According to GW (G₀W₀@r²SCAN), a Vac_O× center in Cu₄La₄O₄SSe₃ (P4mm) (32-atom cell) (remark: doubtful) has a calculated maximum gap around the Fermi energy of 1.741 eV.

According to hybrid DFT (HSE06), an As_Se center (3-fold site) in CuScSe₂ (P3m1) (1 in 18) has a calculated maximum gap around the Fermi energy of 1.315 eV and a calculated ε(lowest unoccupied) − ε(highest occupied) of 0.000 eV.